crystal & space group & case & theory & remark & result \\
\hline
AlBAs$_{2}$ & P$\bar{4}$m2, tetragonal & - & MGGAC & - & calculated smallest direct gap 1.322 eV \\
Ba$_{2}$CuZnO$_{4}$ & P4/mmm, tetragonal & - & r2SCAN & - & E$_{form}$ -1.98 eV atom⁻¹ \\
MoMn$_{2}$Al & Fm$\bar{3}$m, cubic & -4.5% (001) biaxial strain, out-of-plane dimension fixed & MACE-MPA-0 (machine-learned potential) & without LO-TO splitting & maximum zone-center phonon frequency (no LO-TO splitting) 407 1/cm \\
CrCu3As2 & P-4m2 & - & HSE06 & without LO-TO splitting & maximum zone-center phonon frequency (no LO-TO splitting) 265 1/cm \\
GeSb$_{3}$ & R$\bar{3}$m, rhombohedral & - & WC & - & calculated band gap 0.00 eV \\
YHfPt$_{4}$Ga$_{2}$ & P$\bar{6}$m2, hexagonal & - & r2SCAN & - & density of states within about 0.2 eV of the Fermi energy 0.453 states/eV per atom \\
LaGeS & P4/nmm & - & rev-vdW-DF2 & - & average volume per atom 24.5 Å3/atom \\
PtNi4 & I4/m & -3% uniaxial strain along [110] & r2SCAN & - & average volume per atom 11.5 Å3/atom \\
ordered In$_{0.5}$Ga$_{0.25}$Al$_{0.25}$As$_{0.75}$P$_{0.25}$ & Cm, monoclinic & - & HSE06 & - & shortest center-to-vertex distance in the In coordination polyhedron 2.551 Å; largest In–ligand distance in the first coordination shell 2.657 Å \\
Rb2CaThO4 & P2/m & +3.6% biaxial strain in the (010) plane, other dimensions held & r2SCAN+D4+SOC & - & calculated smallest direct gap 3.409 eV \\
Zr$_{6}$GaSb & Pm$\bar{3}$, cubic & - & LDA & - & calculated band gap 0.00 eV \\
Mn$_{4}$Al$_{3}$Si & P4/mmm, tetragonal & +2.25% (001) biaxial strain, out-of-plane dimension fixed & SCAN+rVV10 & - & net spin moment 1.13 μ_B/atom \\